1. tantalum(III) nitride in P-6m2, #187, H in an interstitial position (H(i)), ground-state configuration, H adjacent to 3 Ta and 6 N: DFT (r2SCAN) shortest H-Ta distance 1.77 Å, shortest H-N distance 2.25 Å, distance of H from the nearest ideal Ta site 1.70 Å